Calculated properties

compound; symmetry; system; functional; result
ZrTiC2; R-3m; P substituting for C, 25% P; GGA-PBE; D(E) averaged from about 0.4 eV below to about 0.4 eV above EF 0.218 states/eV per atom
cubic ZnIrHfCa; F-43m, no. 216; Ca(Zn)[0] center, periodic cell with 32 atoms; GGA-PBE; D(E) averaged from about 0.4 eV below to about 0.4 eV above EF 0.571 states/eV per atom
hexagonal MoNbS2Se2; P-6m2, no. 187; Cl(S) center, 1 in every 8 substituted; r²SCAN+D3(BJ); D(E) averaged from about 0.4 eV below to about 0.4 eV above EF 0.301 states/eV per atom
hexagonal YC6; P6_3/mmc, no. 194; V(Y)[0] center, periodic cell with 42 atoms; r²SCAN; D(E) averaged from about 0.4 eV below to about 0.4 eV above EF 0.195 states/eV per atom
NiSi; Pmmn; -; LDA; D(E) averaged from about 0.4 eV below to about 0.4 eV above EF 0.286 states/eV per atom
cubic Ag3K; Pm-3m, no. 221; -; GGA-PBE; "D(E) averaged from about 0.4 eV below to about 0.4 eV above EF 0.360 states/eV per atom; free-carrier plasma energy averaged over all directions 6.259 eV; ⟨ρλ⟩ (orientational average) 12.60 10⁻¹⁶ Ω m²"
Mn2AlB2 MAB phase; Cmmm; Mo substituting for Mn, 10% Mo; GGA-PBEsol; "D(E) averaged from about 0.4 eV below to about 0.4 eV above EF 0.595 states/eV per atom; spin polarization near the Fermi level 16.48 %; cell spin magnetic moment 2.988 μ_B; max. atomic spin moment ms 0.497 μ_B"
hexagonal vanadium nitride; P6_3/mmc, no. 194; -; GGA-PBE; D(E) averaged from about 0.4 eV below to about 0.4 eV above EF 0.441 states/eV per atom
cubic Laves phase Ir2Y; -; Hf(Y) center, 1 in every 8 substituted; MS2; D(E) averaged from about 0.4 eV below to about 0.4 eV above EF 0.762 states/eV per atom
tetragonal ZnMnS2; P4/mmm, no. 123; Cu(Mn) center, 1 in every 8 substituted; r²SCAN; "D(E) averaged from about 0.4 eV below to about 0.4 eV above EF 0.187 states/eV per atom; spin polarization near the Fermi level 34.65 %; cell spin magnetic moment 32.67 μ_B; max. atomic spin moment ms 4.116 μ_B"
cubic Ru2NbTi; Fm-3m, no. 225; V(Ti)[0] center, periodic cell with 32 atoms; GGA-PBE; D(E) averaged from about 0.4 eV below to about 0.4 eV above EF 0.607 states/eV per atom
monoclinic Cu5Sn2Te7; C2, no. 5; -; GGA-PBE; D(E) averaged from about 0.4 eV below to about 0.4 eV above EF 0.269 states/eV per atom